HSE06+D3 run on Cu2 Os1 Te1 Ti8 [C2/m] finished: calculated band gap = 0.0 eV
r2SCAN+U run on Cu3 O6 Tl1 [Cmmm] finished: volume = 11 Å³ per atom
r2SCAN+rVV10 run on Fe(CH6N3)2(SO4)2F [C2/c] finished: calculated band gap = 1.8 eV
r2SCAN+U run on Fe3 O6 Rb1 Sr1 [P21] finished: gain of the lowest order found, collinear or not, over the try's own = 18.5 meV per magnetic atom, gain of a non-collinear order with the crystal held = 15.8 meV per magnetic atom, angle between the nearest spins that lie on no one line = 137 °, gain of a non-collinear order over the lowest collinear one = 18.5 meV per magnetic atom, gain of a non-coplanar order over the lowest flat or collinear one = 0.0 meV per magnetic atom, lead of the lowest order, collinear or not, over parallel spins = 291 meV per magnetic atom
r²SCAN run on Ga5 Ge3 [P2/m], non-spin-polarized finished: volume = 21 Å³ per atom
PBEsol+DMFT at 600 K with a fixed double counting, paramagnetic run on Co1 Li2 Sn5 [C2], double counting: fixed, bands: pbesol, kelvin: 600 finished: paramagnet's gap by DMFT = 0.0 eV, mass enhancement by DMFT = 1.29, electronic heat capacity coefficient γ by DMFT, per formula unit = 12.9 mJ/(mol K²), paramagnet's largest lasting local moment along one axis by DMFT = 0.36 μB, largest instantaneous local moment along one axis by DMFT = 1.42 μB
r²SCAN run on Cr4 Mg1 Ni1 S8 [I-4m2] finished: net magnetic moment = 0.7 μB per atom
r²SCAN run on C1 O4 Tl4 [P-1] finished: volume = 21 Å³ per atom
r²SCAN run on N4 Si1 W1 Zn1 [R3m] finished: volume = 11 Å³ per atom
r²SCAN run on Mg2Al4ZrSiN8 [Pm] finished: density = 3.72 g/cm³, energy above competing phases = 59 meV/atom, cohesive energy = 5.65 eV/atom
r²SCAN run on Mg6Bi3As [P-3m1] finished: calculated band gap = 0.6 eV
r²SCAN run on Co3 Ni1 Ta2(11-20) slab [R-3m] finished: surface energy = 2.8 J/m²